Within DFT-PBE, cubic sodium hexafluoroaluminate is found to have a calculated smallest direct gap of 5.88 eV.